First-principles data

* Al(N(CH3)2)2Cl on Al-terminated Ni2Al3(10-11): r2SCAN+rVV10//rev-vdW-DF2 (remark: the same calculation in rev-vdW-DF2 missed its lab check on binding energies) ΔG of adsorption at 200 °C and a pressure of 10 Pa, harmonic adsorbate model -1.97 eV, ΔG of adsorption at 300 °C and a pressure of 10 Pa, harmonic adsorbate model -1.65 eV, ΔG of adsorption at 400 °C and a pressure of 10 Pa, harmonic adsorbate model -1.33 eV